{"compound": "MgTa2S4", "space_group": "Imm2", "method": "DFT (r2SCAN)", "density [g cm⁻³]": 6.66, "E_coh per atom [eV atom⁻¹]": 5.54}